Calculated properties

## dissociation step *Co(PF$_{2}$)(PF$_{3}$) → *Co(PF$_{2}$) + *PF$_{3}$ on the (110) facet of CoAl terminated by both Al and Co
harmonic transition-state theory on optB88-vdW//rev-vdW-DF2 results
remark: the same calculation in rev-vdW-DF2 missed its lab check on barriers; a ligand is bound by another atom than usual; the saddle has no imaginary mode on a rigid slab; an earlier saddle may be higher
log10 of the backward rate constant in s⁻¹ (300 °C, per site at unit coverages): 10.5

## regular O atom (as a self-trapping site) near the interface of amorphous HfO2 on amorphous In3GaZn2O8, a-In$_{3}$GaZn$_{2}$O$_{8}$ side, 1.3 Å from interface 1, local coordination 1 Hf + 2 In
DFT (r2SCAN) results
remark: one site in one model; one charge is only metastable; the glass itself may hold the carrier; the same calculation in HSE06 missed its lab check
transition level above valence band of amorphous In3GaZn2O8 (+2/0): -0.73 eV

## Ga-site vacancy close to the interface of SiO$_{2}$ on the polar Al$_{0.25}$Ga$_{0.75}$N faces, 0.8 Å into the Al0.25Ga0.75N from interface 1, the metal face, (0001), of Al0.25Ga0.75N against SiO2, at a site bonded to 3 N + 1 O
hybrid DFT (HSE06) results
remark: one site in one model; a metastable level; includes a wider rearrangement of the stack; this method missed its lab check
transition level above valence band of Al0.25Ga0.75N (+1/0): 2.26 eV
transition level below conduction band of Al0.25Ga0.75N (+1/0): 1.46 eV
transition level above valence band of amorphous SiO2 (+1/0): 3.24 eV
transition level below conduction band of amorphous SiO2 (+1/0): 4.24 eV

## baddeleyite-type HfO$_{2}$, (Li$_{\mathrm{i}}$–Lu$_{\mathrm{Hf}}$) defect complex, most stable geometry for each charge state
hybrid DFT (HSE06) results
remark: the supercell may bias an open shell's anisotropy; not checked against measurements
lowest principal value of the elastic dipole (positive if it expands the crystal) (charge +1, Fermi level at the valence band top): 7.0 eV
middle principal value of the elastic dipole (positive if it expands the crystal) (charge +1, Fermi level at the valence band top): 9.1 eV
highest principal value of the elastic dipole (positive if it expands the crystal) (charge +1, Fermi level at the valence band top): 16.9 eV

## β-Si$_{3}$N$_{4}$(0001) with 6.0 NH$_{2}$/nm² and 6.0 NH/nm², gain peak (mostly the N-H stretch of weakly hydrogen-bonded NH bonded to two Si) in the infrared difference spectrum (after less before, reacting groups only, field normal to the surface, 20 cm-1 line width) of the step N-H* + HfCl4 → N-HfCl3* + HCl, cell area 1.5 nm²
r2SCAN+rVV10 results
remark: such values missed their lab check in r2SCAN+rVV10; the product may have lower forms
harmonic wavenumber: 3492 cm-1

## amorphous As2Se3, one NO molecule, at one cell's bottleneck, centred 2.4 Å from the nearest atom of the undisturbed glass, closest contact N to Se 2.61 Å
r2SCAN+rVV10 results
remark: not checked against measurements; a learned potential made the glass; the search can miss sites where the gas takes an electron or reacts
barrier to permeation (highest point of the easiest path through the glass, relative to the free gas): 0.44 eV
barrier to diffusion (highest point of the easiest path through the glass, relative to the lowest site): 0.80 eV
zero-point correction to the barrier to permeation: 0.04 eV

## a-In–Ga–Zn–O with cation ratio In:Ga:Zn = 1:4:1, Ga atom (bonded to 4 O at 1.82 to 1.88 Å) (the highest in coupling of 3 such), pristine, quenched model 4
DFT (r2SCAN) results
remark: such values missed their lab check; a learned potential made the glass
quadrupole coupling C_Q of ⁷¹Ga: 17.8 MHz
field-gradient asymmetry η: 0.56

## gaseous HfCl2(NH2), name: amidodichlorohafnium
binary-encounter-Bethe (BEB) theory on G0W0 levels//ωB97X-D3(BJ) results
remark: not checked against measurements
total electron-impact ionization cross section at 8 eV: 0.123 Å²
total electron-impact ionization cross section at 10 eV: 0.455 Å²
total electron-impact ionization cross section at 12 eV: 0.882 Å²
total electron-impact ionization cross section at 15 eV: 3.03 Å²
total electron-impact ionization cross section at 20 eV: 6.52 Å²
total electron-impact ionization cross section at 30 eV: 10.8 Å²

## reaction 1/2 [RuCl2(CO)3]2(g) + 3 [Al(CH3)2Cl]2(g) → RuAl2(s) + 4 Al(CH3)Cl2(g) + 3 CO(g) + 8 CH3(g)
ωB97M(2) with measured sublimation enthalpies and rev-vdW-DF2's formation energy of the solid results
remark: the same calculation in ωB97M-V missed its lab check
reaction enthalpy at 298 K: 16.78 eV

## a-In–Ga–Zn–O with cation ratio In:Ga:Zn = 3:1:1, Ga atom (bonded to 4 O; 2.99 Å from the defect) at an O vacancy holding one H (charge +1; as H on metal; the missing O was bonded to 2 In, 1 Ga and 1 Zn; nearest metals Ga at 1.7 Å, In at 2.2 Å, In at 2.3 Å, Zn at 2.7 Å and Ga at 3.2 Å)
HSE06 on r2SCAN geometries results
remark: such values missed their lab check; a learned potential made the glass; includes a lasting rearrangement of the glass; the sign means little, as η is near 1
quadrupole coupling C_Q of ⁷¹Ga: 15.2 MHz

## polar orthorhombic (Pca21) Hf$_{0.5}$Zr$_{0.5}$O$_{2}$, (011) film, 0% biaxial strain, Hf$_{16}$Zr$_{16}$O$_{64}$ SQS cell, homogeneous polarization switching via Pbcm with O crossing the cation planes
r2SCAN+rVV10 results
mean travel of the anions relative to the cations: 0.692 Å
effective charge of an anion over its travel: -2.03 e

## the reaction RhCl(CO)* → RhCl* + CO* on Al/Rh-terminated RhAl(110) precovered with 4.0 Cl per nm², 1.01 nm² cell
harmonic transition-state theory on rev-vdW-DF2 results
remark: this method missed its lab check on clean surfaces' barriers; the barrier may be too high, as the path starts above the reactants' lowest state
log10 of the backward rate constant in s⁻¹ (300 °C, per site at unit coverages): 9.1

## Ge4SeS3 [P-1], Ir on Ge's site, an ordered alloy, on the 2i site with 2 S + 1 Se neighbours at a mean 2.48 Å
hybrid DFT (HSE06) results
distance from the Ir atom to its nearest neighbour, S (charge +1): 2.36 Å
displacement of the Ir atom from the lattice site (charge +1): 0.91 Å
distance from the Ir atom to its nearest neighbour, S (charge 0): 2.35 Å
displacement of the Ir atom from the lattice site (charge 0): 0.90 Å
distance from the Ir atom to its nearest neighbour, S (charge -1): 2.34 Å
displacement of the Ir atom from the lattice site (charge -1): 0.93 Å

## clean In$_{0.5}$Ga$_{0.5}$As(110), O atom (bonded to Mo) of intact adsorbed MoO2Cl2, areal coverage of 0.69 per square nanometer
PBEsol ΔSCF on r2SCAN+rVV10 geometries results
remark: its lab check passed, but had no case like this; the alloy is an ordered stand-in; less sure, as electrons probably drifted into a level that the hole pulls down
core-level O 1s binding energy (from the vacuum level of the adsorbate-free surface, calibrated to one measured line): 535.71 eV

## 1T-HfS2 [P-3m1], Sr on Hf's site
r2SCAN+rVV10 with HSE06 band edges results
remark: a charge may not be stable; a further charge may be stable
highest stable charge: 2 e

## fluorine incorporated in place of oxygen in an amorphous In-Ga-O network (In-to-Ga ratio of 1 to 1), E$_{F}$ at CBM, vs. ½F$_{2}$ and ½O$_{2}$, original O-site coordination: 1 Ga (1.83 Å) + 2 In (2.09, 2.10 Å)
DFT (r2SCAN) results
remark: a learned potential made the glass; not checked against measurements; one site in one model; includes a lasting rearrangement of the glass
formation energy (charge +1): -1.21 eV

## attack of H$_{3}$PO$_{4}$ on Si(OH)$_{3}$-OTi(OH)$_{3}$ (a cluster representing titanium silicate) that breaks the Si–O bond in water, 3 extra explicit H2O, [etchant] = 1 M, associative pathway
PBE0-D3(BJ)/SMD//B3LYP-D4 results
remark: this method missed its lab check; includes the metal's uptake of water; the metal may hold too few waters; forms with a further bridge, which can be much lower, were left out
Gibbs energy of the reactant complex relative to the separated reactants (25 °C): -15.0 kJ/mol
Gibbs energy of the first transition state relative to the separated reactants (Si-O forms, 25 °C): 31.8 kJ/mol
Gibbs energy of the intermediate relative to the separated reactants (adduct, 25 °C): 27.0 kJ/mol
Gibbs energy of the second transition state relative to the separated reactants (Si-O breaks, 25 °C): 50.1 kJ/mol
Gibbs energy of the product complex relative to the separated reactants (25 °C): 7.9 kJ/mol

## MoO$_{2}$F$_{2}$ (g) + 3 CH$_{3}$OH (g) = Mo (s) + 3 HCHO (g) + 2 H$_{2}$O (g) + 2 HF (g)
r2SCAN+rVV10//rev-vdW-DF2 results
remark: this method missed its lab check, putting depositions too far uphill
electronic reaction energy: 4.23 eV
reaction free energy with each gas at 1 bar (200 °C): 1.99 eV
reaction free energy with each gas at 1 bar (300 °C): 1.59 eV
reaction free energy with each gas at 1 bar (400 °C): 1.19 eV

## SiH$_{2}$I$_{2}$* → SiH$_{2}$I* + I* on Si-terminated NiSi$_{2}$(111) with 6.1 I nm⁻² preadsorbed, surface cell area 1.15 nm²
harmonic transition-state theory on RPBE//rev-vdW-DF2 results
remark: the reactant is unbound in this method, so this means little
log10 of the forward rate constant in s⁻¹ (200 °C): -3.2
log10 of the forward rate constant in s⁻¹ (300 °C): -0.5
log10 of the forward rate constant in s⁻¹ (400 °C): 1.4

## a-In–Ga–Zn–O with cation ratio In:Ga:Zn = 1:3:6, O atom (bonded to 1 Ga and 2 Zn; 2.52 Å from the defect) at interstitial H (charge -1; as a hydroxyl; nearest metals Ga at 2.3 Å, Zn at 2.3 Å, Zn at 2.6 Å, Zn at 2.7 Å and Zn at 2.8 Å)
HSE06 on r2SCAN geometries results
remark: such values missed their lab check; a learned potential made the glass; metals trap two of the electrons, and in HSE06 such forms are almost never as stable as charge +1
quadrupole coupling C_Q of ¹⁷O: 4.64 MHz

## amorphous In-Zn oxide (In:Zn = 1:5), O atom (bonded to 4 Zn; 3.78 Å from the defect) at an O vacancy holding one H (charge +1; as H on metal; the missing O was bonded to 2 In and 2 Zn; nearest metals Zn at 1.9 Å, In at 2.2 Å, In at 2.4 Å, Zn at 2.7 Å and Zn at 3.6 Å)
DFT (r2SCAN) results
remark: such values missed their lab check; a learned potential made the glass
quadrupole coupling C_Q of ¹⁷O: 2.71 MHz
field-gradient asymmetry η: 0.18

## m-ZrO$_{2}$, (Hf$_{\mathrm{Zr}}$–Ge$_{\mathrm{Zr}}$) defect complex, charge -1, spin 1/2, about C1 symmetry, nucleus: Zr with 7 O at 2.04 to 2.28 Å, 3.65 Å from the atom with the most spin
r2SCAN on HSE06 geometries results
remark: this charge is never the stable one; the isotropic part lacks core polarization; in a test radical the isotropic part was over 25% off the all-electron value
axial ⁹¹Zr hyperfine coupling b (A∥ = a + 2b): -1.39 MHz

## V adatom on free-standing 1H-MoTe$_{2}$ monolayer with a Mo monovacancy
rev-vdW-DF2 on r2SCAN+rVV10 geometries results
remark: not checked against measurements; a trap on the path costs more to leave; leaving the opening costs more
barrier to pass through the sheet from where it lands: 0.00 eV

## α-AlF$_{3}$(01$\bar{1}$2) at the hexacoordinated surface site, top Al atom (originally bonded to 6 F) carrying 3 NH2 (the surface has 3 F fewer), 1.92 nm² surface cell
r2SCAN+rVV10 results
Bader charge of the Al atom: 2.56 e
total Bader charge of the ligands: -2.35 e
outward displacement of the Al atom: -0.03 Å
length of the Al atom's shortest bond to the surface: 1.77 Å
number of the Al atom's remaining bonds to the surface: 2